Simulation summary

F5 K2 Mo1 O1 in I4mm; DFT (PBEsol); mean atomic volume 16.7 A^3/atom
Co4 Ni1 in C2/m; MEAM (force field); mean atomic volume 11.0 A^3/atom
Mn1 Ru3 V2 in P4/mmm; MACE-MPA-0 (machine-learned potential) (remark: not the ground state); mean atomic volume 13.8 A^3/atom
CoPTe in Pbca; DFT (PBEsol); mean atomic volume 16.3 A^3/atom